First-principles data

formula & symmetry & theory & remark & result \\
\hline
La$_2$Ir$_3$AlSi$_4$ & P$\bar{4}$m2 & r2SCAN meta-GGA & - & resistivity times mean free path along worst axis 37.0 ×10⁻¹⁶ Ω m² \\
CaMnSiO4 & Cmcm & r2SCAN+U & - & mean spins with what they induce (Mn) 5 μB \\
Y6Si5 & Ibam & r2SCAN meta-GGA & - & interband ε2 (0.5 eV) 29; interband ε2 (0.75 eV) 27; interband ε2 (1 eV) 24; interband ε2 (1.25 eV) 19; interband ε2 (1.5 eV) 19; interband ε2 (2 eV) 18 \\
U2(PO4)3 & Cc & r2SCAN+U & - & electron density of states mass 10 m_e; effective density of conduction states at 300 K 7.9e+20 per cm³; distance to the next conduction band of its spin 0.00 eV; distance to the conduction bottom of the other spin 0.26 eV; hole mass 21 m_e; hole density of states mass 7.0 m_e \\
GaPSe4 & I-4 & HSE06 hybrid DFT & - & calculated band gap 2.2 eV \\
C$_{10}$H$_{10}$S$_8$ & P$\bar{1}$ & r2SCAN+rVV10 & - & energy of formation 0.1 eV per atom \\
HfPdCu & P4/nmm & r2SCAN meta-GGA & - & reflectance (450 nm) 47 %; reflectance (550 nm) 43 %; reflectance (633 nm) 44 %; reflectance (650 nm) 44 % \\
Nb$_2$MoTe$_2$Se$_4$ & R3m & r2SCAN+rVV10 & - & sizes of spin moments (with spin-orbit coupling, Nb) 0.53 μB; net spin moment (with spin-orbit coupling) 1.70 μB per formula unit \\
Ba$_2$SiTe$_2$Se$_2$ & P2$_1$/m & r2SCAN+rVV10 & - & mean Bader basin volume (Ba) 28.0 Å³; mean Bader basin volume (Si) 11.4 Å³; mean Bader basin volume (Te) 47.7 Å³; mean Bader basin volume (Se) 35.0 Å³ \\
Na3TmBr6 & C2 & r2SCAN+rVV10 & 4f levels left out & calculated band gap 5.1 eV \\
Sc$_2$Ir$_3$Al$_9$ & C2/c & r2SCAN meta-GGA & - & electrons per atom (filled shells, Sc 3d) 2.0; band centre from the Fermi level (filled shells, Sc 3d) -1.86 eV; electrons per atom (filled shells, Ir 5d) 8.2; band centre from the Fermi level (filled shells, Ir 5d) -3.36 eV; electrons per atom (filled shells, Al 3p) 2.2; band centre from the Fermi level (filled shells, Al 3p) -3.75 eV \\
BaPdCu$_2$Ga$_4$ & R$\bar{3}$m & r2SCAN meta-GGA & - & absorption of a small sphere in water (400 to 700 nm) 21 μm²/μm³; absorption of a small sphere in water (700 to 1350 nm) 4.8 μm²/μm³ \\
FrAcPo$_2$ & R$\bar{3}$m & r2SCAN+rVV10 & - & mean electron mass 0.47 electron masses \\
barium tartrate (C$_4$H$_4$BaO$_6$) & P2$_1$2$_1$2$_1$ & r2SCAN+rVV10 & - & hole mass (along a) 7.0 m_e; hole mass (along b) 7.7 m_e; hole mass (along c) 24 m_e \\
Sr$_6$RhPd & Amm2 & r2SCAN+rVV10 & - & mean Bader charge (Sr) 0.84 e; mean Bader charge (Rh) -2.67 e; mean Bader charge (Pd) -2.37 e \\
YAgAs$_2$ & I4/mmm & r2SCAN meta-GGA & - & interband ε2 (0.5 eV) 14; interband ε2 (0.75 eV) 8.7; interband ε2 (1 eV) 11; interband ε2 (1.25 eV) 10; interband ε2 (1.5 eV) 10; interband ε2 (2 eV) 13 \\
CsScGeSe$_3$ & P2$_1$/m & r2SCAN+rVV10 & - & energy of formation -1.4 eV per atom \\
Cu$_4$O(AsO$_4$)$_2$ & Pnma & r2SCAN+U & - & energy of formation -1.1 eV per atom \\
Sr$_2$PdAg$_3$ & Pmm2 & r2SCAN meta-GGA & - & states at the Fermi level 0.36 per eV per atom \\
Ac$_2$PbAt$_2$ & R$\bar{3}$m & r2SCAN shifted to the HSE06 gap+SOC & - & refractive index at long wavelengths 3.49; electronic permittivity 12.2; refractive index at 589 nm 2.89; birefringence at long wavelengths 0.795; birefringence at 589 nm 0.890; onset of direct absorption at 1 per μm 0.65 eV \\
V$_2$(HPO$_4$)$_3$(PO$_4$) & P1 & r2SCAN+U & - & effective density of valence states at 300 K 4.2e+20 per cm³; distance to the next valence band of its spin 0.63 eV; distance to the valence top of the other spin 0.72 eV \\
Y$_2$NiCuC & P4/mmm & r2SCAN meta-GGA & - & colour CIELAB (L*) 73; colour CIELAB (a*) 1; colour CIELAB (b*) -3; colour CIELAB (C*) 3 \\
antimony trifluoride (SbF$_3$) & P4/nmm & r2SCAN+rVV10 & - & electron mass (in the ab plane) 0.88 m_e; electron mass (along c) 8.8 m_e \\
LiY5Se8 & F-43m & r2SCAN meta-GGA & - & r2SCAN gap without the coupling 2.32 eV \\